Calculated properties

O atom adsorbed on the amorphous SiO₂ surface at 4.1 OH/nm², 0.69 adsorbates per nm²; RPBE-D3//r2SCAN+rVV10 (remark: the same calculation in r2SCAN+rVV10 missed its lab check; distant slab atoms move, so it may depend on the cell's size; one small patch, and a learned potential made the glass; the surface is metastable, as it has a lower form; a bond of the surface opens); E_slab+ads − E_slab − E_ads,free: -1.88 eV; adsorption energy relative to ½ O₂: 1.02 eV
MoO2Cl2 adsorbed on Si(111), with one H on each top Si atom, coverage 0.87 per nm², intact; ωB97M-V//r2SCAN+rVV10 (remark: not checked against measurements; at best metastable, as a reacted form is lower in r2SCAN+rVV10); E_slab+ads − E_slab − E_ads,free: -0.35 eV
B₂H₆ adsorbate on non-crystalline Al₂O₃ with an areal density of 7.2 OH groups per nm², molecular adsorption, coverage 0.90 nm⁻²; ωB97M-V//r2SCAN+rVV10 (remark: not checked against measurements; one small patch, and a learned potential made the glass; the surface is metastable, as it has a lower form; at best metastable, as a reacted form is lower in r2SCAN+rVV10); E_slab+ads − E_slab − E_ads,free: -0.53 eV
ZnEt2 adsorbed on amorphous HfO2 with 6.7 OH per nm², molecular adsorption, coverage 0.84 nm⁻²; HSE06-D3//r2SCAN+rVV10 (remark: not checked against measurements; one small patch, and a learned potential made the glass); E_slab+ads − E_slab − E_ads,free: -1.16 eV
SiH₃OC(CH₃)(CHC(CH₃)(O)) on Mo(111); optB88-vdW//rev-vdW-DF2 (remark: the same calculation in rev-vdW-DF2 missed its lab check; a lower, chelated state may have been missed); chemisorption or physisorption energy (negative if bound): -3.63 eV; formation energy with CH₄(g), H₂O(g), SiH₄(g) and H₂(g) as reference species: 1.37 eV
CH₂NH adsorbed on the Ru (101̄5) facet; RPBE//rev-vdW-DF2 (remark: the same calculation in rev-vdW-DF2 missed its lab check); chemisorption or physisorption energy (negative if bound): -1.63 eV; formation energy referenced to gas-phase CH₄, NH₃ and H₂: 0.82 eV